[HSEsol] trinickel carbide (R-3c, No. 167), +1% uniaxial strain along [11-20]: N(E) within ~0.2 eV of EF = 0.356 states/eV per atom, energy difference ΔE with respect to the unstrained lattice = 0.378 meV per atom, uniaxial normal stress (compression negative) = 1.505 GPa
[DFT (PBEsol)] Ca2VO4 (I4/mmm): N(E) within ~0.2 eV of EF = 0.317 states/eV per atom, spin polarization near the Fermi level = 81.43 %, maximum site-projected spin moment = 0.581 μB
[r2SCAN meta-GGA] GaIn2AsSb2 (Cm, No. 8): N(E) within ~0.2 eV of EF = 0.379 states/eV per atom
[HSE06 hybrid DFT] HfVGa (Imma): N(E) within ~0.2 eV of EF = 0.680 states/eV per atom
[DFT-LDA] WC-type niobium(III) nitride (P-6m2, No. 187), +3% shear strain between [11-20] and [1-100]: N(E) within ~0.2 eV of EF = 0.120 states/eV per atom
[WC] AuIrHf4 (P4/mmm, No. 123): N(E) within ~0.2 eV of EF = 0.504 states/eV per atom
[r2SCAN+D3(BJ)] Sn2VS6 (R-3, No. 148), on the lattice of ZrSn2S6: N(E) within ~0.2 eV of EF = 0.383 states/eV per atom
[HSE06 hybrid DFT] Heusler GaCo2Ti (remark: doubtful): N(E) within ~0.2 eV of EF = 0.353 states/eV per atom, spin polarization near the Fermi level = 8.70 %, maximum site-projected spin moment = 1.154 μB